First-principles data

## γ-Ni (001), 10.4 Å slab
GGA-PBEsol results
density of states within about 0.2 eV of the Fermi level: 1.648 states/eV per atom
spin polarisation near the Fermi level: -80.55 %
largest spin moment on one atom: 0.768 μB